Calculated properties

isolated system of one neutral lanthanum atom and one neutral lead atom, lowest-energy electronic solution found, head-on encounter, energy as ECM by scalar-relativistic ωB97M-V (remark: not checked against measurements; lacks spin-orbit coupling, which matters here) => r_min(E = 1 eV) 2.263 Å, r_min(E = 3 eV) 2.146 Å, r_min(E = 10 eV) 1.928 Å, r_min(E = 30 eV) 1.661 Å, r_min(E = 100 eV) 1.334 Å
an isolated pair of neutral Os and Hg atoms, lowest electronic state found, head-on collision, by centre-of-mass energy by scalar-relativistic LDA (remark: not checked against measurements; lacks spin-orbit coupling, which matters here) => r_min(E = 1 eV) 2.134 Å, r_min(E = 3 eV) 1.998 Å, r_min(E = 10 eV) 1.791 Å, r_min(E = 30 eV) 1.548 Å, r_min(E = 100 eV) 1.268 Å
isolated system of one neutral lutetium atom and one neutral rhenium atom, lowest-energy electronic solution found, head-on encounter, energy as ECM by scalar-relativistic LDA (remark: not checked against measurements) => r_min(E = 300 eV) 0.967 Å, r_min(E = 1000 eV) 0.750 Å, r_min(E = 3000 eV) 0.573 Å
an isolated pair of neutral Lu and Pb atoms, lowest electronic state found, head-on collision, by centre-of-mass energy by scalar-relativistic Hartree-Fock (remark: not checked against measurements; lacks spin-orbit coupling, which matters here) => r_min(E = 1 eV) 2.343 Å, r_min(E = 3 eV) 2.198 Å, r_min(E = 10 eV) 1.910 Å, r_min(E = 30 eV) 1.609 Å, r_min(E = 100 eV) 1.291 Å